Computed values

| crystal | system | theory | remark | initial-state contribution to the Zn 1s binding energy shift from the average over Zn atoms in the defect-free film [eV] |
|---|---|---|---|---|
| amorphous phase of InGaZnO₄ (3 K/ps quench) | Zn atom (neighbours O at 1.87, 1.95, 2.02 and 2.13 Å; nearest metal Ga at 2.71 Å), quenched structure 2, no defects | r2SCAN | not checked against measurements; a learned potential made the glass | 0.35 |